DFT results

Crystal, Theory, Result
GaIn3As2P2 at −1.2% strain, VASP (mBJ), second-order radiative rate coefficient B 0.423 10⁻¹⁰ cm³/s; log10 of the direct electron Auger coefficient C_n -29.57 cm⁶/s; valley offset ΔE from Γ to the lower of X and L 0.321 eV
tetradymite-type Bi2Te2Se (0001) surface, "HSE06, with the vacuum from r2SCAN+rVV10", ionisation energy calculated with HSE06 5.39 eV; EA (HSE06) 4.62 eV